Computed values

At the r2SCAN + one-dimensional multiphonon theory with HSE06 coupling level, a Zn atom occupying a Ga lattice site in β-Ga2O3 (C2/m) (Ga site surrounded by 4 O atoms averaging 1.84 Å away, m_tot(q = 0) = 1 μB, m_tot(q = -1) = 0 μB, q = -1 not in its ground-state configuration) (remark: the host also self-traps holes; from an extrapolated curve; near or past the s-wave limit, so it only shows fast capture; such values missed their lab check badly, and real capture can be far faster) shows a direct multiphonon capture cross-section at 300 K (hole capture at charge -1) of 2.6e-14 cm².
According to HSE06 + one-dimensional multiphonon theory, an Os atom occupying a Ga lattice site in AsGa (total magnetic moment 0 μB for q = +1 and 1 μB for q = 0) (remark: from an extrapolated curve; other routes probably dominate; such values missed their lab check badly, and real capture can be far faster) has a direct multiphonon capture cross-section at 300 K (electron capture at charge +1) of 3e-19 cm², a direct multiphonon capture cross-section at 150 K (electron capture at charge +1) of 2.6e-21 cm², a direct multiphonon capture cross-section at 450 K (electron capture at charge +1) of 3.5e-18 cm², a direct multiphonon capture coefficient at 300 K (electron capture at charge +1) of 1.4e-11 cm³/s and an activation energy of the capture cross-section near 300 K (electron capture at charge +1) of 0.17 eV.
According to DD-r2SCAN + one-dimensional multiphonon theory with HSE06 coupling, Re on Al's site in alpha-Al2O3 (R-3c) (net spin 1 μB at charge +3 and 2 μB at charge +2) (remark: the carrier changes its orbital on the way; from an extrapolated curve; the repulsion is overstated; such values missed their lab check badly, and real capture can be far faster) has a direct multiphonon capture cross-section at 300 K (hole capture at charge +2) of 5.1e-22 cm².
At the HSE06 + one-dimensional multiphonon theory level, a Mn–Ga defect pair (Mn_i–Ga_Si) in Si (total magnetic moment 5 μB for q = +1 and 4 μB for q = 0) (remark: the carrier changes its orbital on the way; from an extrapolated curve; other routes probably dominate; such values missed their lab check badly, and real capture can be far faster) shows a direct multiphonon capture cross-section at 300 K (electron capture at charge +1) of 1.7e-14 cm², a direct multiphonon capture cross-section at 150 K (electron capture at charge +1) of 9e-15 cm², a direct multiphonon capture cross-section at 450 K (electron capture at charge +1) of 2.5e-14 cm², a direct multiphonon capture coefficient at 300 K (electron capture at charge +1) of 3.5e-07 cm³/s and an activation energy of the capture cross-section near 300 K (electron capture at charge +1) of 0.03 eV.
At the DD-r2SCAN + one-dimensional multiphonon theory with HSE06 coupling level, Os on Al's site in wurtzite AlN (P63mc) (net spin 0 μB at charge +1 and 1 μB at charge 0) (remark: from an extrapolated curve; other routes probably dominate; such values missed their lab check badly, and real capture can be far faster) shows a direct multiphonon capture cross-section at 300 K (electron capture at charge +1) of 1.3e-23 cm².
At the r2SCAN + one-dimensional multiphonon theory with HSE06 coupling level, Cl on C's site next to vanadium (V, which isn't a vacancy) on Si's site in 4H-SiC (P63mc) (on the quasi-cubic site of C and the quasi-cubic site of Si, net spin 1 μB at charge +3 and 2 μB at charge +2) (remark: other routes probably dominate; the repulsion is overstated; such values missed their lab check badly, and real capture can be far faster) shows a direct multiphonon capture cross-section at 300 K (hole capture at charge +2) of 4.9e-22 cm².
According to HISS + one-dimensional multiphonon theory with HSE06 coupling, Ti on Si's site next to a vacancy of N in beta-Si3N4 (P63/m) (on the N site with 3 Si neighbours at a mean 1.73 Å, net spin 0 μB at charge +1 and 1 μB at charge 0) (remark: depends on where the coupling is taken; such values missed their lab check badly, and real capture can be far faster) has a direct multiphonon capture cross-section at 300 K (hole capture at charge 0) of 1.6e-19 cm².
At the HISS + one-dimensional multiphonon theory with HSE06 coupling level, Li on Ga's site next to Mg on Ga's site in wurtzite GaN (P63mc) (net spin 1 μB at charge -2 and 0 μB at charge -3) (remark: the pair isn't bound at some charges; from an extrapolated curve; other routes probably dominate; such values missed their lab check badly, and real capture can be far faster) shows a direct multiphonon capture cross-section at 300 K (hole capture at charge -3) of 1.6e-21 cm².
According to DD-r2SCAN + one-dimensional multiphonon theory with HSE06 coupling, interstitial Zr in monoclinic O2Zr (P21/c) (total magnetic moment 0 μB for q = +2 and 1 μB for q = +1) (remark: a lower electronic state was found; such values missed their lab check badly, and real capture can be far faster) has a direct multiphonon capture cross-section at 300 K (electron capture at charge +2) of 2.9e-15 cm².
At the DD-r2SCAN + one-dimensional multiphonon theory with HSE06 coupling level, an Au atom occupying a Ge lattice site in tetragonal GeO2 (total magnetic moment 1 μB for q = 0 and 2 μB for q = -1) (remark: other routes probably dominate; such values missed their lab check badly, and real capture can be far faster) shows a direct multiphonon capture cross-section at 300 K (electron capture at charge 0) of 2.6e-20 cm².
At the DD-r2SCAN + one-dimensional multiphonon theory with HSE06 coupling level, a H–vacancy defect pair (H_i–Vac_O) in monoclinic HfO2 (P21/c) (O site surrounded by 3 Hf atoms averaging 2.08 Å away, m_tot(q = +2) = 1 μB, m_tot(q = +1) = 0 μB, q = +1 not in its ground-state configuration) (remark: one charge is never the lowest (negative U); the pair isn't bound at some charges; other routes probably dominate; such values missed their lab check badly, and real capture can be far faster) shows a direct multiphonon capture cross-section at 300 K (electron capture at charge +2) of 5.6e-18 cm².
According to r2SCAN + one-dimensional multiphonon theory with HSE06 coupling, a zirconium–oxygen divacancy (Vac_Zr–Vac_O) in ordered Hf0.5Zr0.5O2 (Pc) (O position, neighbour shell 1 Hf + 2 Zr averaging 2.11 Å, spin moment 1 μB at q = +1, 0 μB at q = 0, metastable at q = +1) (remark: the host also self-traps holes; from an extrapolated curve; other routes probably dominate; such values missed their lab check badly, and real capture can be far faster) has a direct multiphonon capture cross-section at 300 K (hole capture at charge 0) of 9.1e-20 cm².
According to HISS + one-dimensional multiphonon theory with HSE06 coupling, a Bi atom occupying a La lattice site in hexagonal La2O3 (net magnetization 0 μB (q = 0), 1 μB (q = -1), metastable geometry for q = 0) (remark: one charge is never the lowest (negative U); from an extrapolated curve; other routes probably dominate; such values missed their lab check badly, and real capture can be far faster) has a direct multiphonon capture cross-section at 300 K (electron capture at charge 0) of 2e-17 cm².
According to HSE06 + one-dimensional multiphonon theory, F on O's site next to Hf on Si's site in α-quartz SiO2 (P3221) (net spin 1 μB at charge 0 and 0 μB at charge -1, in a metastable form at charge 0) (remark: one charge is never the lowest (negative U); it has rearranged away from the named sites; one vibration describes it poorly; other routes probably dominate; depends on where the coupling is taken; such values missed their lab check badly, and real capture can be far faster) has a direct multiphonon capture cross-section at 300 K (hole capture at charge -1) of 1.8e-23 cm², a direct multiphonon capture cross-section at 150 K (hole capture at charge -1) of 8.8e-24 cm², a direct multiphonon capture cross-section at 450 K (hole capture at charge -1) of 5.7e-23 cm², a direct multiphonon capture coefficient at 300 K (hole capture at charge -1) of 1e-16 cm³/s and an activation energy of the capture cross-section near 300 K (hole capture at charge -1) of 0.05 eV.
At the HSE06 + one-dimensional multiphonon theory level, a N–Mg defect pair (N_O–Mg_Zn) in GaInO4Zn (P2/m) (ordered-cation cell, O site, neighbours 2 Ga + 2 Zn, d_avg = 2.03 Å, M = 1 μB (q = +2), M = 0 μB (q = +1), metastable at q = +2) (remark: one charge is never the lowest (negative U); the pair isn't bound at some charges; other routes probably dominate; depends on where the coupling is taken; such values missed their lab check badly, and real capture can be far faster) shows a direct multiphonon capture cross-section at 300 K (electron capture at charge +2) of 1.4e-15 cm², a direct multiphonon capture cross-section at 150 K (electron capture at charge +2) of 2.1e-15 cm², a direct multiphonon capture cross-section at 450 K (electron capture at charge +2) of 1.1e-15 cm², a direct multiphonon capture coefficient at 300 K (electron capture at charge +2) of 3.2e-08 cm³/s and an activation energy of the capture cross-section near 300 K (electron capture at charge +2) of -0.01 eV.
At the r2SCAN + one-dimensional multiphonon theory with HSE06 coupling level, interstitial O in MgO (total magnetic moment 1 μB for q = -1 and 0 μB for q = -2) (remark: one charge is never the lowest (negative U); the carrier changes its orbital on the way; one vibration describes it poorly; such values missed their lab check badly, and real capture can be far faster) shows a direct multiphonon capture cross-section at 300 K (electron capture at charge -1) of 1.9e-21 cm².
According to r2SCAN + one-dimensional multiphonon theory with HSE06 coupling, an Al vacancy defect in AlAs (total magnetic moment 3 μB for q = 0 and 2 μB for q = -1) (remark: the spin is unsure; from an extrapolated curve; other routes probably dominate; such values missed their lab check badly, and real capture can be far faster) has a direct multiphonon capture cross-section at 300 K (hole capture at charge -1) of 6.7e-16 cm².